MVS predicts that Li3Mg in Pm-3m (remark: doubtful) has a Fermi-surface average of vF of 8.526 10⁵ m/s.